| crystal | space group | system | functional | remark | result |
|---|---|---|---|---|---|
| CoBr2 | - | sheet | WC | - | ionization potential 5.8 eV |
| Zn4SnGeSi2N8 | P1 | - | PET-OMAD-S (machine-learned potential) | - | Hill-averaged shear modulus GH 91.35 GPa; Hill Young's modulus EH 233.8 GPa; maximum zone-centre phonon frequency ω_max of the modelled cell 835.4 1/cm; formation energy referenced to the Pc phases of Zn2GeSiN4 and Zn2SnSiN4 0.765 meV/atom |
| ordered Cd0.5Zn0.5O | R3m, rhombohedral | (11-20) facet, film 8.4 angstroms in thickness | GGA-PBEsol | - | mean nearest-neighbour distance 1.971 angstrom; film thickness measured between the outermost atomic centers 7.148 angstrom; shortest interatomic distance 1.856 angstrom |
| AlBP2 | C2/m | Ge substituting for P (next to 1 B), 25% Ge | GGA-PBEsol | - | lattice parameter a 12.12 angstrom; unit-cell edge length b 3.274 angstrom; lattice parameter c 6.480 angstrom; mean shortest interatomic distance from the doping site 2.050 angstrom; relative change in volume per atom 2.300 % |
| YSi2TaO8 | I-4m2 | neutral O vacancy (site 1 of 2), 36-atom cell, from the pure elements | RPBE | doubtful: it includes the strain energy of another functional's geometry | defect formation enthalpy ΔHf 5.1 eV |
| Sr2TiNbO6 | I4/m, tetragonal | K dopant on a Sr site, 1 of 6 replaced | r²SCAN | - | lattice parameter a 5.610 angstrom; lattice parameter c 7.950 angstrom; mean dopant–neighbour distance over the 12 closest atoms 2.842 angstrom; relative change in volume per atom -0.373 % |
| HfTe2 (hafnium(IV) telluride) | Fd-3m, cubic | (001) facet, film 14.1 angstroms in thickness | GGA-PBE | - | E_vac − EF 5.0 eV |
| Na2Mn3O7 | P-1, triclinic | - | r²SCAN | doubtful: it includes the strain energy of another functional's geometry | formation energy -2.1 eV atom⁻¹ |
| Mg3AlBS6 | Pmn21, orthorhombic | - | PET-MAD-S 1.6 (machine-learned potential) | - | formation energy -1.3 eV atom⁻¹ |
| WRuO4 | Cmmm, orthorhombic | (010) facet, film 10.3 angstroms in thickness | GGA-PBEsol | - | E_vac − EF 5.2 eV |
| Ga2AlN3 | P3m1, trigonal | neutral vacant Al site, 24-atom simulation cell | LDA | doubtful: the moment doesn't fit the electron count, so bands are partly filled on this k-mesh | total spin magnetic moment of the cell 1.876 μ_B; max. atomic spin moment ms 0.240 μ_B |
| Au9HgSn2 | C2, monoclinic | (100) facet, film 13.2 angstroms in thickness | RPBE+D3 | - | computed bandgap energy 0.0 eV |
| ordered Cd0.5Zn0.5Se0.5Te0.5 | P3m1, trigonal | (11-20) facet, film 8.5 angstroms in thickness | PBE+D3(BJ) | - | ionization potential 5.4 eV |
| InGa3Sb3As | Amm2 | - | r²SCAN | - | average volume per atom 29 Å³ per atom |
| 2H-carborundum | P63mc, hexagonal | (10-10) facet, 10.7 Å layer with hydrogen surface passivation | RPBE | - | ionization potential 4.9 eV |
| Ge2Si | P3m1, trigonal | neutral vacant Si site (site 2 of 2), 24-atom supercell under +4.5% (0001) biaxial strain ({111} of the parent cubic lattice) | GGA-PBEsol | - | average nearest-neighbor outward relaxation at the defect site -0.158 angstrom; largest host-atom relaxation distance 0.641 angstrom |